Calculated properties

amorphous Zr2Al2O7, reaction Zr-O + NH3 → Zr-NH2 + H-O of one molecule with one Zr-O bond, at one 2.02 Å bond picked as typical, with the attacked Zr bonded to 7 O, and the leaving O to 1 Al and 2 Zr at angles of 106° and 121° to the bond by PBE0-D3(BJ) on r²SCAN+rVV10 geometries (remark: a learned potential made the glass) → theoretical Eg(Γ) before the molecule arrives 6.10 eV, theoretical Γ-point band gap of the supercell in the pre-reaction complex 5.92 eV
Si(110), with one H on each top Si atom, etch step (*Si)(*SiH)SiBr2 → the surface without it + SiBr2(g) (SiBr2 leaving; once the site has reacted with 1 HBr), 1.25 nm² cell by HSE06-D3(BJ)//r²SCAN+rVV10 (remark: its k-points omit Γ, so the gap may be too wide) → theoretical gap between the highest occupied and lowest unoccupied levels of the thin slab before reaction, including surface states 2.43 eV, slab valence band maximum (VBM) including surface states, relative to vacuum, before reaction -5.83 eV, slab LUMO energy vs. vacuum before the reaction step -3.40 eV, theoretical band gap Eg of the thin slab after reaction (surface states included, any gas-phase product removed) 2.29 eV, E_HOMO of the reacted slab (E_vac = 0, any gas product removed) -5.56 eV, E_LUMO − E_vac of the slab (after the step, any gaseous product desorbed) -3.27 eV
diamond-cubic Ge [Fd-3m], complex of substitutional boron and substitutional bismuth (B(Ge)–Bi(Ge)), at the measured lattice, charge 0, atom: Ge with 3 Ge at 2.44 to 2.45 Å and 1 Bi at 2.70 Å, 2.7 Å from the defect by DFT (r2SCAN) → ground-state q_Bader(Ge) -0.03 e, change in Ge Bader charge relative to the perfect crystal -0.03 e
a shorted capacitor of polar (Pca21) ZrO2 (001) between W(110) electrodes, 8 cation planes thick, bcc W strained to fit the film, abrupt single-domain model, polarization counted from cubic fluorite, with 1/2 O removed and 1/2 N added for each outermost cation at its top interface by r²SCAN+rVV10 (remark: not checked against measurements) → polarisation-induced change in mean electron barrier Δφn (both interfaces, up state minus down state) -0.24 eV, energy per unit area for upward polarization relative to downward 0.00 J/m^2, top-electrode voltage at which both polarization states are equally stable (to first order) 0.00 V
amorphous In-Ga-Zn oxide (In:Ga:Zn = 2:1:2), O atom (bonded to 2 Ga and 2 Zn; 3.99 Å from the defect) at interstitial H (charge -1; as H on metal; nearest metals Zn at 1.6 Å, In at 1.9 Å, Ga at 3.4 Å, Zn at 3.5 Å and Zn at 3.5 Å) by DFT (r2SCAN) (remark: such values missed their lab check; a learned potential made the glass; usually not the lowest form at this charge; the sign means little, as η is near 1) → NQCC C_Q for ¹⁷O -3.10 MHz, quadrupolar asymmetry parameter ηQ 0.94
monoclinic HfO2(-111) after fluorination to a coverage of 18.3 F/nm², one impact of a neutral 25 eV Ar atom, polar angle 55° from the surface normal, flight line 1.61 Å from F 1.2 Å over the top and 1.79 Å from F 0.3 Å over the top, slab temperature 0 K, depth = distance below the highest host atom, negative if above by r²SCAN molecular dynamics (remark: one trajectory, not a mean) → increase in potential energy at t = 36.9 fs 4.14 eV, increase in potential energy at t = 43.4 fs 4.88 eV, increase in potential energy at t = 53.5 fs 9.37 eV, increase in potential energy at t = 83.9 fs 12.86 eV, increase in potential energy at t = 113.8 fs 9.98 eV, increase in potential energy at t = 137.8 fs 8.32 eV
a shorted capacitor of polar (Pca21) Hf0.5Zr0.5O2 (111) between Ru(0001) electrodes, 6 cation planes thick, ordered alloy, hcp Ru strained to fit the film, abrupt single-domain model, polarization counted from cubic fluorite, with Ta in place of the metal of the electrode's first plane at its top interface, polarized toward the top interface by r²SCAN+rVV10 (remark: the same calculation in HSE06 missed its lab check; the film became distorted at an interface) → n-type Schottky barrier with polarisation pointing away from the interface 1.74 eV, electron barrier height for polarization directed toward the interface 1.20 eV, p-type SBH (polarization away from the interface) 2.84 eV, φBp at the interface where P points from the film into the electrode 3.38 eV
elementary step TiF4(ads) + SiI3(ads) → TiF3(ads) + SiFI3(ads) on Si-terminated C49 TiSi2(021) (a < c < b axis setting) by harmonic transition-state theory on RPBE//rev-vdW-DF2 (remark: the surface itself rearranges; an adsorbate has partly split; further bonds break past the saddle) → log₁₀(k1/s⁻¹), forward step, per site with θ = 1 for each adsorbed reactant, T = 400 °C 9.1
non-crystalline In–Ga–Zn oxide with [In]:[Ga]:[Zn] = 2:2:1, O atom (neighbours Ga at 1.87 Å (which has 4 O), Zn at 2.03 Å (4 O), In at 2.26 Å (6 O), In at 2.61 Å (6 O)), undefected host, quenched structure no. 8, broadening width 1 eV, energies corrected to reproduce the experimental peak in ZnO by r²SCAN with a full core hole (remark: such values missed their lab check; a learned potential made the glass) → E_onset (O K-edge, σ = 0.25 Mb) 531.96 eV, centroid energy of the O K-edge absorption spectrum between 528 and 548 eV 538.05 eV, E_peak (O K-edge XAS, peak 1 of 2) 533.7 eV, position of the 2nd of 2 oxygen K-edge absorption peaks 538.0 eV
non-crystalline In–Ga–Zn oxide with [In]:[Ga]:[Zn] = 3:1:1, Ga atom (with a share of the trapped electrons; neighbours O at 1.84, 1.87 and 1.88 Å; nearest metal In at 2.60 Å; 2.95 Å from the defect) at an O vacancy holding one H (charge -1; as H on metal; the missing O was bonded to 3 In and 1 Zn; nearest metals In at 2.0 Å, Zn at 2.2 Å, In at 2.3 Å, In at 2.3 Å and Ga at 3.0 Å) by DFT (r2SCAN) (remark: not checked against measurements; a learned potential made the glass; it may ionize in a larger cell; metals trap two of the electrons, and in HSE06 such forms are almost never as stable as charge +1; includes a lasting rearrangement of the glass; without the cell's charged background, about 0.2 eV higher per unit of positive charge; with the core hole its sign may differ) → initial-state Ga 1s binding energy relative to the average for gallium in the defect-free film -0.18 eV, initial-state Ga 1s core-level shift (CLS) from the same atom's binding energy in the pristine structure -0.34 eV
Ti(CH3)Cl3 on Al-precovered (17.1 nm⁻²), Al-terminated Al3Ti(110), lateral cell area: 1.4 nm² by rev-vdW-DF2 → Ti–C bond length in the adsorbate 2.05 angstrom, C–H bond length in the adsorbate 1.10 angstrom, longest intra-adsorbate Ti-Cl bond length 2.22 angstrom
bare amorphous Al2O3 substrate, surface Al atom (bonded to 3 O, and to C of the adsorbate; level with the adsorbate-free surface's top heavy atom) beside intact adsorbed InMe3, adsorption density 0.90 nm⁻² by r²SCAN+rVV10 (remark: one small patch, and a learned potential made the glass; partly dissociated, with a bond stretched by over 18%; at best metastable, as a reacted form is lower) → Al-O bond length (min) 1.70 angstrom, longest Al–O bond 1.81 angstrom, r(Al_surf–C_ads) 2.02 angstrom